In3P2As (P-3m1), -0.5% uniaxial strain along [0001] by optB88-vdW → calculated Eg 0.00 eV
TaVPt₆ (Cmmm, #65), +2.4% biaxial strain parallel to (001) by HSE12s → calculated Eg 0.00 eV
CuC₂N₃ (Cmcm, #63), -1% biaxial strain parallel to (001) by B3LYP → calculated Eg 4.15 eV
Ba4H4IBr3 (I4mm) by PET-MAD-S 1.6 (machine-learned potential) → elastic stiffness constant C44 16.96 GPa, Poisson's ratio νH in the Hill approximation 0.258, vL (polycrystal) 3.270 km s⁻¹, shear sound speed (polycrystalline) 1.867 km s⁻¹, elastic Debye temperature θD 207.6 K
W₃MoS₅Se₃ (P3m1, #156), ε_[11-20] = +0.8%, uniaxial by GFN1-xTB (tight binding) (remark: doubtful: it relaxed to a cell whose proportions differ from the given one's by over 8%; without LO-TO splitting) → highest optical phonon frequency at Γ 421 cm⁻¹
Ag₂CuIn (Pmmm, #47) by PET-OMat-S (machine-learned potential) (remark: doubtful) → formation energy per atom 0.02 eV per atom
MgSc₂CSn (P4/mmm, #123) by SevenNet-0 (machine-learned potential) → volume 18.2 Å³ per atom
V₂Ru (P-3m1, #164) by HSE06 → lowest optical phonon frequency at Γ (imaginary shown as negative) 212.0 cm⁻¹
TiB (I4₁/amd, #141) by rSCAN → DOS near EF (about ±0.2 eV) 0.490 states/eV per atom
MoIr₃ (P6₃/mmc, #194) by PBEsol (remark: without LO-TO splitting) → highest optical phonon frequency at Γ 225 cm⁻¹
InGaAl₄N₅As (Cm, #8) by PET-OMat-S (machine-learned potential) → arithmetic mean of the Voigt and Reuss shear moduli 69.24 GPa, Young's modulus E in the Hill approximation 177.4 GPa, maximum zone-centre vibrational frequency of the computational cell 740.5 cm⁻¹, mixing energy relative to Ga₂Al₄N₅As and In₂Al₄N₅As in the Cm structure -14.11 meV atom⁻¹, Poisson's ratio νH in the Hill approximation 0.281, vL (polycrystal) 7.047 km s⁻¹
InTe (Immm) by r2SCAN → density ρ 6.688 g/cm3, mean nearest-neighbour (NN) spacing 2.916 Å, lattice constant a 4.452 Å, b-axis lattice constant 4.454 Å, c lattice constant 12.14 Å, mean bond length between the Te site and its 3 nearest neighbours 3.077 Å [expt.: InTe (tetragonal, I4/mcm): density = 6.29 g/cm³]